Simulation summary

1. Cu2Pb8O9 [P1, No. 1], temperature: 300: Boltzmann equation in r²SCAN+U r2SCAN+U direction-averaged lattice thermal conductivity κL at 300 K 0.68 W m-1 K-1, minimum over directions of the lattice thermal conductivity κl at 300 K from Boltzmann transport using r2SCAN with a Hubbard U correction 0.32 W m-1 K-1, ratio of maximum to minimum directional lattice thermal conductivity at 300 K from the Boltzmann transport equation with r2SCAN+U 3.19, mean fractional linewidth ⟨Γ/ω⟩ at T = 300 K from the r2SCAN+U phonon Boltzmann equation 6.67 %, relative contribution of phonon coherences to the lattice thermal conductivity at 300 K (BTE, r2SCAN+U) 40.97 %
2. Ta4Cu2O11 [C2/c, No. 15], temperature: 300: Boltzmann equation in r²SCAN+U r2SCAN+U direction-averaged lattice thermal conductivity κL at 300 K 2.16 W m-1 K-1, minimum over directions of the lattice thermal conductivity κl at 300 K from Boltzmann transport using r2SCAN with a Hubbard U correction 1.68 W m-1 K-1, ratio of maximum to minimum directional lattice thermal conductivity at 300 K from the Boltzmann transport equation with r2SCAN+U 1.77, mean fractional phonon linewidth ⟨Γ/ω⟩ at T = 300 K from r²SCAN+U 3.8 %, relative contribution of phonon coherences to the lattice thermal conductivity at 300 K (BTE, r2SCAN+U) 30.74 %
3. ZnCuO2 [P4_2/mmc, No. 131], temperature: 300: Boltzmann equation in r²SCAN+U (remark: without scattering by spins) r2SCAN+U direction-averaged lattice thermal conductivity κL at 300 K 28.7 W m-1 K-1, minimum over directions of the lattice thermal conductivity κl at 300 K from Boltzmann transport using r2SCAN with a Hubbard U correction 12.97 W m-1 K-1, ratio of maximum to minimum directional lattice thermal conductivity at 300 K from the Boltzmann transport equation with r2SCAN+U 2.82
4. NiCs3O3 [P2_1/c, No. 14], temperature: 300: Boltzmann equation in r²SCAN+U (remark: without scattering by spins) r2SCAN+U direction-averaged lattice thermal conductivity κL at 300 K 0.49 W m-1 K-1, minimum over directions of the lattice thermal conductivity κl at 300 K from Boltzmann transport using r2SCAN with a Hubbard U correction 0.43 W m-1 K-1, ratio of maximum to minimum directional lattice thermal conductivity at 300 K from the Boltzmann transport equation with r2SCAN+U 1.38